DFT results

Calculations on a Ga-for-Zr substitution (Ga<sub>Zr</sub>) in m-ZrO<sub>2</sub> (charge +2, spin 3/2, about C1 symmetry, nucleus: Zr with 7 O at 2.02 to 2.29 Å, 2.29 Å from the atom with the most spin) with PBEsol on HSE06 geometries (remark: a lower, rearranged state exists; the isotropic part is numerically unsure by about 3 MHz; the isotropic part lacks core polarization) yield an a<sub>iso</sub>(⁹¹Zr) of 4.56 MHz.